r²SCAN gives interstitial H in amorphous InGaZnO4 (168-atom sample no. 1, Fermi level at the conduction band minimum, against ½H2) (remark: a learned potential made the glass; not checked against measurements) a ΔE_f of the most stable configuration among the sites, q = +1 of -1.17 eV and a most-stable-site formation energy (charge -1, only hydridic H counted at -1) of 0.71 eV.

r²SCAN predicts that V_O in amorphous In-Ga-Zn-O (In:Ga:Zn = 1:3:2 at. ratio) (168-atom supercell, sample 2, E_F at the CBM, referenced to ½O2) (remark: a learned potential made the glass; not checked against measurements; corrected for the glass's own relaxation) has a ΔE_f of the most stable configuration among the sites, q = +2 of 2.31 eV.

DD-PBE0 gives H interstitial in amorphous In-Ga-Zn-O (In:Ga:Zn = 1:2:1) (171-atom supercell, sample 7, E_F at the CBM, referenced to ½H2) (remark: a learned potential made the glass; not checked against measurements; includes a lasting rearrangement of the glass) an energy of formation at the most favourable site as a hydroxyl group with two neighbouring trapped electrons (charge -1) of -0.10 eV.

HISS gives V_O in amorphous In-Ga-Zn-O (In:Ga:Zn = 1:3:6 at. ratio) (154-atom supercell, sample 4, E_F at the CBM, referenced to ½O2) (remark: a learned potential made the glass; not checked against measurements) a ΔE_f of the most stable configuration among the sites, q = 0 of 2.92 eV.

HSE06 (relaxed in HSE06) predicts that interstitial H in amorphous In-Ga-Zn oxide (In:Ga:Zn = 1:1:2) (162-atom sample no. 5, Fermi level at the conduction band minimum, against ½H2) (remark: a learned potential made the glass; not checked against measurements) has a ΔE_f of the most stable configuration among the sites, q = +1 of -0.99 eV and a most-stable-site formation energy (charge -1, only hydridic H counted at -1) of 0.77 eV.

DD-PBE0 gives interstitial H in amorphous In-Ga oxide (In:Ga = 3:1) (180-atom sample no. 8, Fermi level at the conduction band minimum, against ½H2) (remark: a learned potential made the glass; not checked against measurements) a ΔE_f of the most stable configuration among the sites, q = +1 of -1.26 eV and a most-stable-site formation energy (charge -1, only hydridic H counted at -1) of 0.97 eV.

HSE predicts that interstitial H in non-crystalline Ga-Zn oxide of metal ratio Ga:Zn = 5:1 (average over samples, Fermi energy at the conduction band bottom, with respect to ½H2) (remark: a learned potential made the glass; not checked against measurements) has a ΔE_f of the most stable configuration among the sites, q = +1 of -0.34 eV and a most-stable-site formation energy (charge -1, only hydridic H counted at -1) of 0.24 eV.

DD-PBE0 predicts that V_O in amorphous In-Ga-Zn-O (In:Ga:Zn = 5:1:3 at. ratio) (168-atom supercell, sample 5, E_F at the CBM, referenced to ½O2) (remark: a learned potential made the glass; not checked against measurements) has a ΔE_f of the most stable configuration among the sites, q = +2 of 2.14 eV.

HSE gives V_O in amorphous In-Ga-Zn-O (In:Ga:Zn = 3:1:1 at. ratio) (168-atom supercell, sample 2, E_F at the CBM, referenced to ½O2) (remark: a learned potential made the glass; not checked against measurements) a ΔE_f of the most stable configuration among the sites, q = +2 of 0.89 eV and a ΔE_f of the most stable configuration among the sites, q = 0 of 2.59 eV.

HISS predicts that interstitial H in non-crystalline In-Zn oxide of metal ratio In:Zn = 1:5 (150-atom supercell, sample 5, E_F at the CBM, referenced to ½H2) (remark: a learned potential made the glass; not checked against measurements; includes a lasting rearrangement of the glass) has an energy of formation at the most favourable site as a hydroxyl group with two neighbouring trapped electrons (charge -1) of 0.23 eV.

HISS gives interstitial H in non-crystalline In-Zn oxide of metal ratio In:Zn = 2:1 (168-atom supercell, sample 1, E_F at the CBM, referenced to ½H2) (remark: a learned potential made the glass; not checked against measurements) a ΔE_f of the most stable configuration among the sites, q = +1 of -1.16 eV and a most-stable-site formation energy (charge -1, only hydridic H counted at -1) of 0.75 eV.

HISS gives H interstitial in amorphous In-Ga-Zn-O (In:Ga:Zn = 10:1:1) (177-atom supercell, sample 6, E_F at the CBM, referenced to ½H2) (remark: a learned potential made the glass; not checked against measurements; includes a lasting rearrangement of the glass) an energy of formation at the most favourable site as a hydroxyl group with two neighbouring trapped electrons (charge -1) of 1.32 eV.